β-Si3N4(0001) slab carrying 6.0 OH and 6.0 NH surface groups per nm², ethanol adsorbed, surface cell area 1.50 nm² by transition-state theory on HSE06-D3(BJ)//r2SCAN+rVV10 (remark: not checked against measurements; the slab has a lower form) => activation energy of non-dissociative desorption at 250 °C (Arrhenius) 0.64 eV, base-10 logarithm of the rate constant for desorption of the intact molecule in s⁻¹ at 150 °C 9.1, base-10 logarithm of the rate constant for desorption of the intact molecule in s⁻¹ at 250 °C 10.6, base-10 logarithm of the rate constant for desorption of the intact molecule in s⁻¹ at 350 °C 11.5, base-10 logarithm of the rate constant for desorption of the intact molecule in s⁻¹ at 450 °C 12.2
W(110) (clean surface), bis(acetylacetonato)dicarbonylruthenium adsorbed, surface cell area 1.48 nm² by transition-state theory on rev-vdW-DF2//r2SCAN+rVV10 (remark: this method missed its lab check on desorption; crowded by its periodic images; the adsorbed molecule has a nearly broken bond) => activation energy of non-dissociative desorption at 250 °C (Arrhenius) 5.32 eV, base-10 logarithm of the rate constant for desorption of the intact molecule in s⁻¹ at 150 °C -40.7, base-10 logarithm of the rate constant for desorption of the intact molecule in s⁻¹ at 250 °C -28.5, base-10 logarithm of the rate constant for desorption of the intact molecule in s⁻¹ at 350 °C -20.3, base-10 logarithm of the rate constant for desorption of the intact molecule in s⁻¹ at 450 °C -14.4
a-SiO2 slab with 4.1 surface OH per nm², bis(ethylcyclopentadienyl)ruthenium adsorbed on a full inhibitor layer of 1,3-dimethylimidazol-2-ylidene (bound by IMe + H* → C5H9N2*; 0.7 per nm²), surface cell area 1.45 nm² by transition-state theory on r2SCAN+rVV10 (remark: not checked against measurements; one patch of a glass that a learned potential made; the slab has a lower form; with estimated vibrations) => activation energy of non-dissociative desorption at 250 °C (Arrhenius) 1.01 eV, log10 of the prefactor of molecular desorption in s⁻¹ at 250 °C 18.2, base-10 logarithm of the rate constant for desorption of the intact molecule in s⁻¹ at 150 °C 6.2, base-10 logarithm of the rate constant for desorption of the intact molecule in s⁻¹ at 250 °C 8.6, base-10 logarithm of the rate constant for desorption of the intact molecule in s⁻¹ at 350 °C 10.1
Ru(0001) (clean surface), (cyclopentadienyl)trimethoxohafnium adsorbed, surface cell area 1.01 nm² by transition-state theory on rev-vdW-DF2//r2SCAN+rVV10 (remark: this method missed its lab check on desorption) => activation energy of non-dissociative desorption at 250 °C (Arrhenius) 2.32 eV, base-10 logarithm of the rate constant for desorption of the intact molecule in s⁻¹ at 150 °C -4.7, base-10 logarithm of the rate constant for desorption of the intact molecule in s⁻¹ at 250 °C 0.6, base-10 logarithm of the rate constant for desorption of the intact molecule in s⁻¹ at 350 °C 4.2, base-10 logarithm of the rate constant for desorption of the intact molecule in s⁻¹ at 450 °C 6.7